{"formula": "vacancy-ordered double perovskite cesium hexachloroplatinate(IV)", "sg": "Fm3̄m", "case": "(110) surface, outermost layer 2 Cl, subsurface Cs₂PtCl₂", "xc": "r²SCAN+rVV10", "filled surface-state level above E_v [eV]": 0.23, "mean tensile surface stress (τ_11 + τ_22)/2 [N/m]": 0.0}